Simulation summary

V_O–N complex near the a-ZrO2/a-SiO2 interface, 1.2 Å from interface 1 on the amorphous ZrO2 side
functional: TASK
remark: one site in one model; shallow levels aren't counted; the defect moves or rebonds away from this site; includes a wider rearrangement of the stack; a more oxidized form may be more stable
most stable defect charge state with the Fermi energy at the amorphous ZrO2 valence-band edge: 5 e
stable defect charge for the Fermi level at the bottom of the conduction band of amorphous ZrO2: -1 e